Within rev-vdW-DF2, cubic Ta3I4Cl3 [Pa-3] is found to have a calculated least direct gap of 1.27 eV.

RbSb2 [C2/m] was studied in HSE06 hybrid DFT, where its calculated least direct gap equals 1.07 eV.

monoclinic NaLu2HF6 [C2/m] was studied in HSE06 hybrid DFT, where its calculated least direct gap equals 6.96 eV, its density equals 6.37 g/cm³ and its energy above competing phases equals 29 meV/atom.

Within r2SCAN meta-GGA, trigonal In2WO4 [P-3m1] is found to have a calculated least direct gap of 2.74 eV.

KBaFeRhO6 [F-43m] was studied in r2SCAN+U, where its calculated least direct gap equals 0.33 eV.

hexagonal CsMgBi [P63/mmc] was studied in DFT (PBE), where its calculated least direct gap equals 0.10 eV.

Within HSE06 hybrid DFT, rhombohedral Ba6V2W2O17 [R-3m] is found to have a calculated least direct gap of 4.89 eV.

Experiment gives Ca(OH)2 (P-3m1) a density of 2.24 g/cm³ (portlandite). portlandite (calcium hydroxide) was studied in HSE06 hybrid DFT, where its calculated least direct gap equals 5.88 eV, its density equals 2.20 g/cm³ and its energy above competing phases equals -46 meV/atom.

Within HSE06 hybrid DFT, LiAlI4 [P-42c] is found to have a calculated least direct gap of 4.57 eV.

Within HSE06 hybrid DFT, monoclinic CuCdO2 [C2] is found to have a calculated least direct gap of 2.11 eV.

Within HSE06 hybrid DFT, TaReO6 [C2/m] is found to have a calculated least direct gap of 2.94 eV.

orthorhombic CsAlTeSe [Immm] was studied in HSE06 hybrid DFT, where its calculated least direct gap equals 3.20 eV.

Within HSE06 hybrid DFT, KCl2 [I4/mmm] is found to have a calculated least direct gap of 3.45 eV.

Cs3NbSe4 [I-43m] was studied in DFT (PBE), where its calculated least direct gap equals 1.99 eV.

Within r2SCAN+rVV10, alpha-platinum dioxide [P-3m1] is found to have a calculated least direct gap of 2.32 eV.

Within r2SCAN0, vacancy-ordered double perovskite Rb2HfCl6 [Fm-3m] is found to have a calculated least direct gap of 6.55 eV, a density of 3.54 g/cm³ and an energy above competing phases of -103 meV/atom.

monoclinic KTlHfCl6 [Pc] was studied in HSEsol, where its calculated least direct gap equals 4.88 eV, its calculated band gap with spin-orbit coupling equals 4.66 eV, its density equals 3.99 g/cm³ and its energy above competing phases equals 0 meV/atom.

Ca2P3I [C2/c] was studied in r2SCANh, where its calculated least direct gap equals 1.92 eV and its density equals 2.81 g/cm³.

Within r2SCAN+U, SrCrO2 [Cmcm] is found to have a calculated least direct gap of 2.06 eV.

monoclinic CsAgCl2 [C2/c] was studied in r2SCAN+rVV10, where its calculated least direct gap equals 3.16 eV.

Within HSE06 hybrid DFT, Ba2ZnBi2 [Ibam] is found to have a calculated least direct gap of 0.85 eV.

Within HSE06 hybrid DFT, monoclinic silver plumbite [C2/c] is found to have a calculated least direct gap of 2.65 eV.

Within r2SCAN meta-GGA, trigonal LiFeSe2 [P3m1] is found to have a calculated least direct gap of 0.78 eV.

rhombohedral MgS2O6 [R-3] was studied in HSE06 hybrid DFT, where its calculated least direct gap equals 6.68 eV.